Simulation summary

- Cu(111) without adsorbates, one impact of a neutral 25 eV O atom, at normal incidence, lateral offsets 0.71 Å and 1.90 Å from two Cu atoms at the top, surface at 0 K: r²SCAN molecular dynamics (remark: the total energy wasn't well conserved; one trajectory, not a mean) maximum E_recoil over all Cu atoms of the slab 8.48 eV